According to optB88-vdW//rev-vdW-DF2, the reaction Ni(tmeda)Cl2* + AlH3* → Ni(tmeda)Cl* + AlH3Cl* on Al/Ni-terminated NiAl(110) (tmeda: tetramethylethylenediamine) (remark: this method puts whole depositions too far uphill) has a reaction energy (each species adsorbed separately) of -1.43 eV.
According to r2SCAN+rVV10, the reaction [C4H10N]H* + RuO4 → [C4H10N]ORuO2(OH)* at a full inhibitor layer of butylamine (bound by BuNH2 → C4H11N*; 1.7 per nm²), less one molecule per cell, on amorphous Si3N4 surface with 4.3 NH2 nm⁻² and 4.3 NH nm⁻² (1.16 nm² cell) (remark: not checked against measurements; its edge-sharing tetrahedra may be unusually reactive; one patch of a glass that a learned potential made; the slab has a lower form) has a reaction energy (from the separated reactants to the adsorbed products) of -2.23 eV.
At the rev-vdW-DF2 level, chain-C6(ad) → CCCC(ad) + C2(ad) on the Si termination of TaSi2(10-12) (chain-C6: a chain of bare carbon atoms) (remark: not checked against measurements) shows a reaction energy (each species adsorbed separately) of 0.09 eV.
According to rev-vdW-DF2, NiI2* → NiI* + I* on the Si-terminated NiSi2(111) surface (remark: this method puts whole depositions too far uphill) has a reaction energy (each species adsorbed separately) of -0.42 eV.
According to r2SCAN+rVV10, the reaction Si-O + HCl → Si-Cl + H-O of one molecule with one Si-O bond in phosphorus-doped oxide (PSG) with 1 P per 8 Si (Si32P4O74 cell) (at one 1.63 Å bond picked for a low transition state, with the attacked Si bonded to 4 O, and the leaving O to 2 Si at an angle of 127° to the bond) (remark: this method missed its lab check on reaction energies; the glass is a bond-switching model) has a reaction energy (from the free gas and the empty glass, negative if favourable) of 0.18 eV.
According to r2SCAN+rVV10//rev-vdW-DF2, the reaction CH2OH* → HCHO* + H* on Si-terminated tetragonal WSi2(112) (remark: not checked against measurements) has a reaction energy (each species adsorbed separately) of -0.78 eV.
At the r2SCAN+rVV10//rev-vdW-DF2 level, the reaction P2* → 2 P* on Mo(321) (remark: not checked against measurements) shows a reaction energy (each species adsorbed separately) of -1.67 eV.
At the rev-vdW-DF2//r2SCAN+rVV10 level, the reaction OH* + BuPO3H2 → O2P(OH)Bu* + H2O (BuPO3H2 = butylphosphonic acid) on amorphous Al2O3 with 7.2 OH per nm² (1.11 nm² cell) (remark: not checked against measurements; one patch of a glass that a learned potential made; the path is probably at a poor site; the slab has a lower form) shows a reaction energy (from the separated reactants to the separated products, with the surface annealed) of -0.97 eV.
According to rev-vdW-DF2//r2SCAN+rVV10, the reaction [C6H5S]* + HfCp(NMe2)3 → NMe2* + [C6H5S]Hf(C5H5)(NMe2)2 (HfCp(NMe2)3 = (cyclopentadienyl)tris(dimethylamido)hafnium) at a full inhibitor layer of benzenethiol (bound by PhSH → C6H5S* + ½ H2; 5.4 per nm²), less one molecule per cell, on bare copper(111) (1.48 nm² cell) (remark: not checked against measurements; a surface atom is drawn up, over an unknown barrier; the separated products may be too high) has a reaction energy (from the separated reactants to the separated products) of 2.46 eV.
According to RPBE//r2SCAN+rVV10, the etch step (*Si)2(*SiH)SiCl + HCl(g) → (*Si)(*SiH)SiCl2 + *SiH (HCl breaking the Si-Si back bond) on mono-H-terminated Si(100)-(2×1) (one H bonded to each dimer atom) (1.18 nm² cell) (remark: not checked against measurements; other bonds change too) has a reaction energy (from the separated reactants to the product) of 0.42 eV.
According to ωB97M-V//r2SCAN+rVV10, the reaction GeH4(g) + Cl* → GeH3* + HCl(g) (exchange with a surface group; the two bonds swap partners) at a surface Ge atom on Cl-passivated Ge(110) (1.36 nm² cell) (remark: not checked against measurements; a state may be no true minimum; includes the strain of a crowded layer) has a reaction energy (from the separated reactants to the adsorbed products, before desorption) of 2.05 eV.
According to ωB97M-V//r2SCAN+rVV10, the reaction O-H* + HfI4 → O-HfI3* + HI at a full inhibitor layer of ethanol (bound by EtOH + OH* → C2H5O* + H2O; 5.9 per nm²), less one molecule per cell, on amorphous HfO2 with 6.7×10¹⁴ OH/cm² (1.19 nm² cell) (remark: not checked against measurements; one patch of a glass that a learned potential made) has a reaction energy (from the separated reactants to the separated products) of 0.50 eV.
At the r2SCAN+rVV10//rev-vdW-DF2 level, the dissociation of Al(CH3CH(CH2)CH3)3F* into Al(CH3CH(CH2)CH3)2F* and CH3CH(CH2)CH3* on Al-terminated Al3Ti(110) (remark: this method puts whole depositions too far uphill) shows a reaction energy (each species adsorbed separately) of -0.24 eV.
At the r2SCAN+rVV10//rev-vdW-DF2 level, the reaction Rh(cyclo[CCHCHCHCH])* → Rh* + cyclo[CCHCHCHCH]* on Rh(111) (remark: this method puts whole depositions too far uphill; the slab's lower magnetic state isn't used) shows a reaction energy (each species adsorbed separately) of 0.91 eV.
At the r2SCAN+rVV10//rev-vdW-DF2 level, MoNBr3* + H* → MoNBr2* + HBr* on the Mo/N-terminated β-Mo2N(001) surface (remark: this method puts whole depositions too far uphill) shows a reaction energy (each species adsorbed separately) of 2.32 eV.
At the r2SCAN+rVV10 level, the reaction HfCl4 → HfCl3* + Cl* at a full inhibitor layer of bis(dimethylamino)dimethylsilane (bound by SiMe2(NMe2)2 → SiC4H12N* + C2H6N*; 1.3 per nm²) on bare tungsten(110) (1.48 nm² cell) (remark: not checked against measurements; the inhibitors move aside, over an unknown barrier) shows a reaction energy (from the separated reactants to the adsorbed products) of -1.31 eV.
According to RPBE//rev-vdW-DF2, the reaction SiH3OC(CH3)(CHC(CH3)(O))* → acac* + SiH3* on Ir(111) (acac: acetylacetonate) (remark: not checked against measurements; a lower, chelated state may have been missed) has a reaction energy (each species adsorbed separately) of -0.64 eV.
According to optB88-vdW//rev-vdW-DF2, Si2Cl6_ads → 2 SiCl3_ads on TiSi(210) (Si termination, b < c < a) (remark: not checked against measurements) has a reaction energy (each species adsorbed separately) of -2.16 eV.
At the RPBE//rev-vdW-DF2 level, the reaction Ta(Cp)* → Ta* + (Cp)* on N-terminated ε-TaN(10-11) (remark: this method puts whole depositions too far uphill) shows a reaction energy (each species adsorbed separately) of 1.94 eV.
According to ωB97M-V//r2SCAN+rVV10, the reaction BuSH → SBu* + H* (by S-H scission, opening one of the surface's Si-O bonds; BuSH = butanethiol) on dried a-SiO2 with strained, exposed Si sites and 1.4 free OH/nm² (1.45 nm² cell) (remark: not checked against measurements; one patch of a glass that a learned potential made; the slab has a lower form) has a reaction energy (from the separated reactants to the adsorbed products) of -1.98 eV.
At the rev-vdW-DF2 level, the reaction AlCpCl* → AlCl* + (Cp)* on Al/Ir-terminated IrAl(110) (remark: this method puts whole depositions too far uphill) shows a reaction energy (each species adsorbed separately) of 0.22 eV.
At the r2SCAN+rVV10//rev-vdW-DF2 level, the reaction Rh(acac)2* → Rh(acac)* + acac* on Si-terminated MnP-type RhSi(011) (axes b < a < c) (acac: acetylacetonate) (remark: this method puts whole depositions too far uphill) shows a reaction energy (each species adsorbed separately) of -0.89 eV.
According to r2SCAN+rVV10//rev-vdW-DF2, the MoO2Cl2(a) + H(a) → MoO2Cl(a) + HCl(a) reaction on the Si-terminated (10-11) slab of hexagonal MoSi2 (remark: this method puts whole depositions too far uphill) has a reaction energy (each species adsorbed separately) of 1.24 eV.
At the rev-vdW-DF2 level, the reaction Sc(cyclo[CCHCHCHCH])(Me-amd)(Cp)* → Sc(Me-amd)(Cp)* + cyclo[CCHCHCHCH]* on Al/Sc-terminated Al3Sc(111) (Me-amd: N,N'-dimethylacetamidinate) (remark: this method puts whole depositions too far uphill) shows a reaction energy (each species adsorbed separately) of 0.09 eV.
At the rev-vdW-DF2//r2SCAN+rVV10 level, the reaction O-H* + Zr(NMe2)4 → O-Zr(NMe2)3* + HNMe2 (Zr(NMe2)4 = tetrakis(dimethylamido)zirconium) at a full inhibitor layer of (dimethylamino)trimethylsilane (bound by SiMe3(NMe2) + H* → SiC3H9* + C2H7N; 3.0 per nm²), less one molecule per cell, on hydroxylated m-ZrO2(-111) with 4.5 bridging OH/nm² (1.33 nm² cell) (remark: not checked against measurements) shows a reaction energy (from the separated reactants to the adsorbed products) of -1.43 eV and a reaction energy (from the separated reactants to the separated products) of -0.81 eV.
According to RPBE//rev-vdW-DF2, the dissociation of adsorbed HCN into adsorbed CH and N on the Al/Rh-terminated RhAl(110) surface (remark: not checked against measurements) has a reaction energy (each species adsorbed separately) of 0.94 eV.
According to r2SCAN+rVV10, the reaction MoO2Cl2 → MoO2Cl* + Cl* at a full inhibitor layer of (dimethylamino)trimethylsilane (bound by SiMe3(NMe2) → SiC5H14N* + ½ H2; 1.9 per nm²) on bare ruthenium(0001) (1.57 nm² cell) (remark: not checked against measurements; the inhibitors move aside, over an unknown barrier) has a reaction energy (from the separated reactants to the adsorbed products) of -3.11 eV.
According to rev-vdW-DF2, H atom transfer from adsorbed CH2NH to the Al-terminated θ-CuAl2(001) surface, leaving CHNH* (remark: not checked against measurements) has a reaction energy (each species adsorbed separately) of 0.88 eV.
At the r2SCAN+rVV10//rev-vdW-DF2 level, the reaction (EtCp)* → cyclo[C(CHCH3)CHCHCHCH]* + H* on Al-terminated RuAl(100) (remark: not checked against measurements) shows a reaction energy (each species adsorbed separately) of -0.14 eV.
At the rev-vdW-DF2 level, the reaction Ti(N(CH3)2)2(CH3)Cl* + H* → Ti(N(CH3)2)2Cl* + CH4* on Al-terminated γ-TiAl(110) (remark: this method puts whole depositions too far uphill) shows a reaction energy (each species adsorbed separately) of -0.11 eV.
At the RPBE//r2SCAN+rVV10 level, the reaction SiH2Cl* → SiH* + HCl(g) (elimination from an adsorbed fragment; the group's Cl leaves with one of its own H atoms) at two bonded surface atoms (Ge-SiH2Cl and Ge-H) on otherwise H-covered Si(110) (1.25 nm² cell) (remark: not checked against measurements) shows a reaction energy (to the separated products) of 2.43 eV, a reaction energy (to the adsorbed products, before desorption) of 2.36 eV and a desorption energy of the gaseous product of 0.08 eV.
At the r2SCAN on r2SCAN+rVV10 geometries level, the reaction Si-N + HF → Si-F + H-N of one molecule with one Si-N bond in SiBCN glass (H atomic fraction 8%, model stoichiometry Si28B24N54C8H10) (at one 1.67 Å bond picked as typical, with the attacked Si bonded to 3 N and 1 C, and the leaving N to 3 Si at angles of 124° and 140° to the bond) (remark: the same calculation in r2SCAN+rVV10 missed its lab check on reaction energies; the glass is a bond-switching model; other bonds change too; this glass's gap and easiest reactions may be those of defects; the molecule falls apart with no barrier; the attacked bond doesn't fully break) shows a reaction energy (from the free gas and the empty glass, negative if favourable) of 0.35 eV.